1. cubic ordered Ba0.75Sr0.25Po (Pm-3m): vdW-DF-C09 computed band gap E_g 1.9 eV
2. monoclinic SnGaSiN3 (Cc): PBEsol computed band gap E_g 1.8 eV
3. triclinic C16H4F6P2O2 (P-1): HSE06+D3(BJ) computed band gap E_g 2.2 eV
4. tetragonal Hf7Ru (I4/mmm): rSCAN computed band gap E_g 0.0 eV
5. orthorhombic Cs2ZnSi (Cmcm), (001) biaxial strain, ε_∥ = -3%, ε_⊥ = 0: SCAN computed band gap E_g 0.7 eV
6. BaCaAsBr (R-3m): PBEsol computed band gap E_g 2.0 eV
7. triclinic C6H4F8N2O6 (P-1), (100) biaxial strain, ε_∥ = +1.6%, ε_⊥ = 0: HSE06+D3 computed band gap E_g 6.4 eV
8. NiCu3Al3 (R3m): HISS computed band gap E_g 0.0 eV
9. In3B2As2Sb3 (R3m): LDA computed band gap E_g 0.0 eV
10. tetragonal Hf8Ru3Au (P4/mmm): r²SCAN computed band gap E_g 0.0 eV
11. Ba2I3Br (P-3m1): HSE06 computed band gap E_g 3.6 eV
12. tetragonal MoIr3Al2 (P4/mmm): WC computed band gap E_g 0.0 eV
13. triclinic C10H10FeN4O10 (P-1), P = 3 GPa: HSE06 computed band gap E_g 2.2 eV
14. ordered SnSe0.75Te0.25, isolated sheet, +0.75% in-plane biaxial strain: GW (G0W0 from r2SCAN) computed band gap E_g 2.1 eV
15. monoclinic PtTaNbTe6 (Cm), -1.5% biaxial strain parallel to (001): HSE06 computed band gap E_g 0.0 eV
16. orthorhombic Sc3YGaN5 (Imm2): HSE06 computed band gap E_g 1.5 eV
17. rhombohedral CdGaSbS (R3m), +3% biaxial strain parallel to (11-20): r²SCAN (remark: doubtful: the gap is so narrow that the bands may be crossed or inverted) computed band gap E_g 0.1 eV
18. triclinic InPS3Se (P1): HSE06 computed band gap E_g 3.3 eV
19. cubic YB6 (Pm-3m), +2% biaxial strain parallel to (110): HSE06 computed band gap E_g 0.0 eV
20. monoclinic HfTiPtS6 (Cm), lattice fixed to that of HfZrPtS6: r2SCAN+rVV10 computed band gap E_g 0.9 eV
21. trigonal Ga8P4As3Sb (P3m1): r2SCANh computed band gap E_g 0.6 eV
22. triclinic ReWCr10 (P-1), +3% biaxial strain parallel to (001): HSEsol computed band gap E_g 0.0 eV
23. triclinic BaAl (P-1): HSE06 computed band gap E_g 0.0 eV
24. Ga2B2N3Sb (R3m): r²SCAN computed band gap E_g 0.0 eV